Simulation summary

1. K2ZrSi2O7 (space group P21/c): r2SCAN electron mass (along b) 1.3 m_e, electron mass (at 3° from a) 2.2 m_e, electron mass (at 3° from the normal to the ab plane) 4.9 m_e
2. triclinic C13H13BrN2O4 (space group P-1, no. 2): r2SCAN+rVV10 electron mass (at 15° from [01−1]) 18 m_e, electron mass (at 16° from [1−1−1]) 44 m_e
3. trigonal Al2 H8 Mg1 (space group P-3m1, no. 164): r2SCAN+rVV10 electron mass (in the ab plane) 0.59 m_e, electron mass (along c) 4.4 m_e
4. orthorhombic As4 Ba2 Li4 Sr1 (space group Immm, no. 71): r2SCAN electron mass (along b) 0.18 m_e, electron mass (along a) 1.1 m_e, electron mass (along c) 10 m_e
5. Rb2PbSnSb2 (space group P3m1): r2SCAN+rVV10 electron mass (in the ab plane) 0.15 m_e, electron mass (along c) 0.25 m_e
6. La3AgSiSe7 (space group P63): r2SCAN electron mass (in the ab plane) 1.5 m_e, electron mass (along c) 0.70 m_e
7. Sn2Se3S (space group Pm): r2SCAN+rVV10 electron mass (along c) 0.32 m_e, electron mass (along b) 0.46 m_e, electron mass (along a) 0.65 m_e
8. tetragonal In1 O4 V1 (space group I41/amd, no. 141): r2SCAN electron mass (in the ab plane) 4.7 m_e, electron mass (along c) 2.2 m_e
9. tetragonal Bi1 Ga1 Hf2 Pd2 (space group I-42d, no. 122): r2SCAN electron mass (in the ab plane) 0.42 m_e, electron mass (along c) 1.4 m_e
10. tetragonal Al1 In1 Te4 Zn1 (space group I-4, no. 82): r2SCAN+rVV10 electron mass (in the ab plane) 0.36 m_e, electron mass (along c) 0.28 m_e
11. monoclinic Ag3 F6 La1 (space group P21/c, no. 14): r2SCAN electron mass (at 7° from a) 0.52 m_e, electron mass (along b) 0.68 m_e, electron mass (at 7° from the normal to the ab plane) 0.72 m_e
12. delafossite CuScO2 (space group R-3m, no. 166): r2SCAN electron mass (in the ab plane) 0.71 m_e, electron mass (along c) 0.84 m_e